Calculated properties

At the r²SCAN+D4 level, Zn2Si2PAs3 (C2, monoclinic) (+3% isotropic strain within the (001) plane) shows a V/N of 21.4 Å³ per atom.
At the GGA-PBEsol level, Ti4SnN2O (P-6m2, hexagonal) shows a bulk resistivity at room temperature of 27.6 μΩ-cm.